Simulation summary

Compound  System  Functional  Remark  Smallest-magnitude principal component of A(²⁷Al) [MHz]  Intermediate-magnitude principal value of the ²⁷Al hyperfine tensor [MHz]  Aluminum-27 A-tensor principal value with the largest magnitude [MHz]
α-aluminum oxide  nearest-neighbor La_Al–C_Al pair, charge -2, spin 1/2, about C1 symmetry, nucleus: Al with 6 O at 1.78 to 2.05 Å, 2.8 Å from the atom with the most spin  HSE06  the isotropic part lacks core polarization  32.4  33.0  41.4